Computed values

Q: What does r2SCAN meta-GGA give for a Ca substitutional on K (Ca_K) in KTaO3 in C2/c (1/8 substitution)?
A: The substitutional energy is -0.90 eV.

Q: What does r2SCAN+SOC give for a P substitutional on C (P_C) (site 4 of 5) in Ti3VWC5 in R3m (1/20 substitution) (remark: doubtful: it includes the strain energy of another functional's geometry)?
A: The substitutional energy is 0.89 eV.

Task: estimate the r2SCAN-L result for a Pb substitutional on Al (Pb_Al) (site 9 of 9) in PtAgCuAl9 in P4mm (1/36 substitution) (remark: doubtful: it includes the strain energy of another functional's geometry).
Answer: substitutional energy 1.56 eV

Q: What does HSE06 hybrid DFT give for an Au substitutional on Pd (Au_Pd) (12-fold site) in Pd5AgSi in P4/mmm (1/20 substitution)?
A: The substitutional energy is -0.05 eV.

Q: What does r2SCAN meta-GGA give for a Zr substitutional on Cd (Zr_Cd) in greenockite (CdS) (1/18 substitution) (remark: doubtful)?
A: The substitutional energy is 0.08 eV.

Task: estimate the DFT (PBEsol) result for a Cd substitutional on In (Cd_In) in Ba2AuInO4 in P4/mmm (1/4 substitution).
Answer: substitutional energy 2.43 eV

Task: estimate the DFT (PBEsol) result for a F substitutional on H (F_H) in a sheet of LuHCl (1/8 substitution).
Answer: substitutional energy -3.44 eV

Q: What does PET-OMAD-S (machine-learned potential) give for Bi substituting for Te in 2H-WTe2 in P63/mmc (1 in 16) (remark: doubtful: it includes the strain energy of another functional's geometry)?
A: The substitutional energy is 1.02 eV.

Task: estimate the MACE-MPA-0 (machine-learned potential) result for a Bi substitutional on Hf (Bi_Hf) in HfTe3 in P21/m (1/8 substitution) (remark: doubtful: it includes the strain energy of another functional's geometry).
Answer: substitutional energy 2.55 eV

Task: estimate the r2SCAN meta-GGA result for Ge substituting for Si in ZrCo3Si2 in P6/mmm (1 in 12).
Answer: substitutional energy 1.00 eV

Task: estimate the DFT (PBEsol) result for Ta substituting for Nb (15-fold site) in Nb6Zn7 in R-3m (1 in 24).
Answer: substitutional energy 0.00 eV

Q: What does HSE06 hybrid DFT give for a Bi substitutional on Te (Bi_Te) in Cu2ZnSiS2Te2 in Fmm2 (1/8 substitution)?
A: The substitutional energy is 1.54 eV.

Q: What does r2SCAN+D3(BJ)-ATM give for Au substituting for Pd in Ba4PdAg3 in Pmm2 (1 in 4)?
A: The substitutional energy is -0.43 eV.

Q: What does r2SCAN meta-GGA give for a vanadium substitutional on Nb in fergusonite LaNbO4 in C2/c (1/4 substitution) (remark: doubtful: it includes the strain energy of another functional's geometry)?
A: The substitutional energy is 1.37 eV.

Task: estimate the rSCAN result for a Se substitutional on As (Se_As) (site 1 of 5) in Ga3Al4P2As5 in R3m (1/15 substitution) (remark: doubtful: it includes the strain energy of another functional's geometry).
Answer: substitutional energy 0.77 eV

Q: What does DFT (PBEsol) give for Ru substituting for Al in delafossite CuAlO2 in R-3m (1 in 7)?
A: The substitutional energy is 6.37 eV.

Task: estimate the BEEF-vdW result for a Cl substitutional on O (Cl_O) (next to 1 Mg and 3 Mo) in MgMo2O5 in Cmcm (1/30 substitution) (remark: doubtful: it includes the strain energy of another functional's geometry).
Answer: substitutional energy 1.83 eV

Q: What does r2SCAN+rVV10 give for Ti substituting for Lu in LaLuO3 in Pnma (1 in 8) (remark: doubtful: it includes the strain energy of another functional's geometry)?
A: The substitutional energy is 1.78 eV.

Task: estimate the MS-B86bl result for a P substitutional on N (P_N) in ScZr4N4 in I4/m (1/16 substitution) (remark: doubtful: it includes the strain energy of another functional's geometry).
Answer: substitutional energy 2.27 eV

Q: What does MACE-MPA-0 (machine-learned potential) give for a Mg substitutional on Zn (Mg_Zn) in CdHg2ZnTe4 in P-42m (1/4 substitution)?
A: The substitutional energy is -0.79 eV.

Q: What does r2SCAN meta-GGA give for In substituting for Sn (site 2 of 4) in TaSn4S6Se4 in P3m1 (1 in 12) (remark: doubtful: it includes the strain energy of another functional's geometry)?
A: The substitutional energy is 0.56 eV.

Task: estimate the PET-OMat-S+D3(BJ) (machine-learned potential) result for As substituting for Te in Mg2SiTe4 in I-42m (1 in 20).
Answer: substitutional energy 1.03 eV

Q: What does r2SCAN+rVV10 give for a Mn substitutional on In (Mn_In) in delafossite AgInO2 in R-3m (1/7 substitution)?
A: The substitutional energy is -0.35 eV.

Task: estimate the AM05 result for a Fe substitutional on B (Fe_B) (6-fold site) in MgB4 in Pnma (1/32 substitution) (remark: doubtful: it includes the strain energy of another functional's geometry).
Answer: substitutional energy 2.60 eV

Q: What does rev-vdW-DF2 give for an Ag substitutional on Cu (Ag_Cu) (site 1 of 3) in Ca4Cu3Al in Pmm2 (1/12 substitution) (remark: doubtful: it includes the strain energy of another functional's geometry)?
A: The substitutional energy is -0.26 eV.

Q: What does r2SCAN meta-GGA give for a Hg substitutional on Cd (Hg_Cd) in Ca2CdBi2 in Cmc21 (1/6 substitution)?
A: The substitutional energy is 0.33 eV.

Q: What does HSE06 hybrid DFT give for a Sn substitutional on In (Sn_In) (next to 4 Ag and 6 Au) in Au3Ag2In3 in C2/m (1/9 substitution) (remark: doubtful: it includes the strain energy of another functional's geometry)?
A: The substitutional energy is 0.28 eV.

Task: estimate the DFT-LDA result for a Zn substitutional on Ga (Zn_Ga) in Mg2RuGa3 in R-3m (1/12 substitution) (remark: doubtful: it includes the strain energy of another functional's geometry).
Answer: substitutional energy 0.00 eV

Q: What does SevenNet-l3i5 (machine-learned potential) give for a P substitutional on Se (P_Se) (site 3 of 3) in Hf3Sn2S7Se3 in P3m1 (1/9 substitution) (remark: doubtful: it includes the strain energy of another functional's geometry)?
A: The substitutional energy is 1.25 eV.

Q: What does r2SCAN meta-GGA give for an Ag substitutional on Ni (Ag_Ni) in Zr2PdNiCu2In2 in P-4m2 (1/4 substitution)?
A: The substitutional energy is 0.63 eV.

Task: estimate the HSE06 hybrid DFT result for an Ir substitutional on Pt (Ir_Pt) (4-fold site) in Ba2Pt3AuGa4 in P-4m2 (1/12 substitution).
Answer: substitutional energy 1.10 eV

Task: estimate the r2SCAN+rVV10 result for In substituting for Ge in BaSrGeSe4 in P21/m (1 in 4) (remark: doubtful: it includes the strain energy of another functional's geometry).
Answer: substitutional energy 0.25 eV